Calculated properties

Calculations on the gas-phase reaction [ZnMe(OtBu)]2 → 2 ZnMe(OtBu) with a collision-limit estimate on CCSD(T)//PBE0-D3(BJ) (remark: not checked against measurements) yield an upper limit of log10 k∞ (k∞ in s⁻¹) at 200 °C of 0.2, an upper limit of log10 k∞ (k∞ in s⁻¹) at 300 °C of 3.6 and an upper limit of log10 k∞ (k∞ in s⁻¹) at 400 °C of 6.0.
With a collision-limit estimate on PBE0-D3(BJ), we obtain for the gas-phase reaction Mo(CO)5(N2) → Mo(CO)5 + N2 (remark: not checked against measurements) an upper limit of log10 k∞ (k∞ in s⁻¹) at 200 °C of 7.9, an upper limit of log10 k∞ (k∞ in s⁻¹) at 300 °C of 9.6 and an upper limit of log10 k∞ (k∞ in s⁻¹) at 400 °C of 10.8.
With a collision-limit estimate on ωB97M-V//PBE0-D3(BJ), we obtain for the gas-phase reaction Ru(EtCp)Et(CO)2 → Ru(EtCp)(CO)2 + Et (remark: not checked against measurements) an upper limit of log10 k∞ (k∞ in s⁻¹) at 200 °C of -3.4, an upper limit of log10 k∞ (k∞ in s⁻¹) at 300 °C of 0.7 and an upper limit of log10 k∞ (k∞ in s⁻¹) at 400 °C of 3.7.
With a collision-limit estimate on CCSD(T)//PBE0-D3(BJ), we obtain for the gas-phase reaction CoI(CO)4 → CoI(CO)3 + CO (remark: not checked against measurements; a ground state's spin is unsure; a large T1 diagnostic) an upper limit of log10 k∞ (k∞ in s⁻¹) at 200 °C of 10.8 and an upper limit of log10 k∞ (k∞ in s⁻¹) at 300 °C of 12.2.
Calculations on the gas-phase reaction GaF2Cl → GaFCl + F with a collision-limit estimate on ωB97M(2)//PBE0-D3(BJ) (remark: not checked against measurements) yield an upper limit of log10 k∞ (k∞ in s⁻¹) at 200 °C of -38.1, an upper limit of log10 k∞ (k∞ in s⁻¹) at 300 °C of -28.4 and an upper limit of log10 k∞ (k∞ in s⁻¹) at 400 °C of -21.6.
Calculations on the gas-phase reaction BH3(CO) → BH3 + CO with a collision-limit estimate on r2SCAN-D4//PBE0-D3(BJ) (remark: not checked against measurements) yield an upper limit of log10 k∞ (k∞ in s⁻¹) at 200 °C of 0.5, an upper limit of log10 k∞ (k∞ in s⁻¹) at 300 °C of 3.4 and an upper limit of log10 k∞ (k∞ in s⁻¹) at 400 °C of 5.4.
Calculations on the gas-phase reaction Y(vinyl)3 → Y(vinyl)2 + vinyl with a collision-limit estimate on ωB97M(2)//PBE0-D3(BJ) (remark: not checked against measurements) yield an upper limit of log10 k∞ (k∞ in s⁻¹) at 200 °C of -18.5, an upper limit of log10 k∞ (k∞ in s⁻¹) at 300 °C of -11.9 and an upper limit of log10 k∞ (k∞ in s⁻¹) at 400 °C of -7.3.
Calculations on the gas-phase reaction NbF5(NMe3) → NbF5 + NMe3 with a collision-limit estimate on CCSD(T)//PBE0-D3(BJ) (remark: not checked against measurements) yield an upper limit of log10 k∞ (k∞ in s⁻¹) at 200 °C of 2.8, an upper limit of log10 k∞ (k∞ in s⁻¹) at 300 °C of 5.5 and an upper limit of log10 k∞ (k∞ in s⁻¹) at 400 °C of 7.3.
Calculations on the gas-phase reaction TaCl5(NCMe) → TaCl5 + MeCN (NCMe: acetonitrile) with a collision-limit estimate on CCSD(T)//PBE0-D3(BJ) (remark: not checked against measurements) yield an upper limit of log10 k∞ (k∞ in s⁻¹) at 200 °C of 9.2, an upper limit of log10 k∞ (k∞ in s⁻¹) at 300 °C of 10.7 and an upper limit of log10 k∞ (k∞ in s⁻¹) at 400 °C of 11.8.
Calculations on the gas-phase reaction P(NHtBu)3 → P(NHtBu)2 + NHtBu with a collision-limit estimate on ωB97M(2)//PBE0-D3(BJ) (remark: not checked against measurements) yield an upper limit of log10 k∞ (k∞ in s⁻¹) at 200 °C of -13.6, an upper limit of log10 k∞ (k∞ in s⁻¹) at 300 °C of -7.4 and an upper limit of log10 k∞ (k∞ in s⁻¹) at 400 °C of -3.1.
With a collision-limit estimate on r2SCAN-D4//PBE0-D3(BJ), we obtain for the gas-phase reaction BMe2(CF3) → BMe2 + CF3 (remark: not checked against measurements) an upper limit of log10 k∞ (k∞ in s⁻¹) at 200 °C of -26.0, an upper limit of log10 k∞ (k∞ in s⁻¹) at 300 °C of -18.2 and an upper limit of log10 k∞ (k∞ in s⁻¹) at 400 °C of -12.7.
Calculations on the gas-phase reaction BMe2(acac) → BMe(acac) + Me (acac: acetylacetonato) with a collision-limit estimate on ωB97M(2)//PBE0-D3(BJ) (remark: not checked against measurements) yield an upper limit of log10 k∞ (k∞ in s⁻¹) at 200 °C of -7.4, an upper limit of log10 k∞ (k∞ in s⁻¹) at 300 °C of -2.8 and an upper limit of log10 k∞ (k∞ in s⁻¹) at 400 °C of 0.3.
Calculations on the gas-phase reaction MnCl → Mn + Cl with a collision-limit estimate on CCSD(T)//PBE0-D3(BJ) (remark: not checked against measurements) yield an upper limit of log10 k∞ (k∞ in s⁻¹) at 200 °C of -22.4, an upper limit of log10 k∞ (k∞ in s⁻¹) at 300 °C of -16.0 and an upper limit of log10 k∞ (k∞ in s⁻¹) at 400 °C of -11.5.
With a collision-limit estimate on ωB97M(2)//PBE0-D3(BJ), we obtain for the gas-phase reaction GeMe3Br → GeMe2Br + Me (remark: not checked against measurements) an upper limit of log10 k∞ (k∞ in s⁻¹) at 200 °C of -18.6, an upper limit of log10 k∞ (k∞ in s⁻¹) at 300 °C of -12.0 and an upper limit of log10 k∞ (k∞ in s⁻¹) at 400 °C of -7.5.
With a collision-limit estimate on ωB97M-V//PBE0-D3(BJ), we obtain for the gas-phase reaction TiCl2(NH2)2 → TiCl2(NH2) + NH2 (remark: not checked against measurements) an upper limit of log10 k∞ (k∞ in s⁻¹) at 200 °C of -17.1, an upper limit of log10 k∞ (k∞ in s⁻¹) at 300 °C of -11.0 and an upper limit of log10 k∞ (k∞ in s⁻¹) at 400 °C of -6.8.
With a collision-limit estimate on r2SCAN-D4//PBE0-D3(BJ), we obtain for the gas-phase reaction SiMe3(OMe) → SiMe2(OMe) + Me (remark: not checked against measurements) an upper limit of log10 k∞ (k∞ in s⁻¹) at 200 °C of -20.8, an upper limit of log10 k∞ (k∞ in s⁻¹) at 300 °C of -13.9 and an upper limit of log10 k∞ (k∞ in s⁻¹) at 400 °C of -9.0.